crystal, symmetry, method, total magnetic moment per atom [μB per atom]
orthorhombic Cl6NS2Sb, "Immm, orthorhombic", r²SCAN+rVV10, 0.0
monoclinic F3InSn, "C2/m, monoclinic", r2SCAN, 0.0
orthorhombic C4Lu2OsSc, "Immm, orthorhombic", BEEF-vdW, 0.0
hexagonal B2Li3, "P63/mmc, hexagonal", r²SCAN+rVV10, 0.0
orthorhombic MgNaSb, "Pnma, orthorhombic", r²SCAN+rVV10, 0.0
Cs3NaHBr5, P63/m, r²SCAN+rVV10, 0.0
monoclinic ClTeY, "C2/m, monoclinic", r²SCAN+rVV10, 0.0
rhombohedral O6SbScZn2, "R3, rhombohedral", HSE06, 0.0
rhombohedral AsAuSi, "R3m, rhombohedral", r2SCAN, 0.0
tetragonal Ba2FO3Sc, "I4mm, tetragonal", r2SCAN, 0.0
trigonal GaInO6U, "P312, trigonal", r2SCAN, 0.0
trigonal AlBiO6W, "P3, trigonal", r²SCAN+D4, 0.0
ZrSBr, Pmmn, rev-vdW-DF2, 0.0
tetragonal yttrium platinum borocarbide, "I4/mmm, tetragonal", r2SCAN, 0.0
rhombohedral Cl2LiTe, "R-3m, rhombohedral", r²SCAN+D4, 0.0
hexagonal AlBaSi, "P-6m2, hexagonal", r2SCAN, 0.0
orthorhombic aluminum oxychloride, "Pmmn, orthorhombic", r²SCAN+rVV10, 0.0
cubic H6Mg2Pd, "Fm-3m, cubic", r2SCAN, 0.0
cubic MnOs2V, "Fm-3m, cubic", r2SCAN, 1.0
orthorhombic GePdS, "Pbca, orthorhombic", r2SCAN, 0.0
KFe2As2, I4/mmm, r²SCAN+rVV10, 0.0
tetragonal CuH2Rh2, "I4/mmm, tetragonal", r2SCAN, 0.2
Cu2MnHfS4, Pm, r²SCAN+rVV10, 0.0
trigonal AlBeLaSi2, "P3m1, trigonal", r2SCAN, 0.0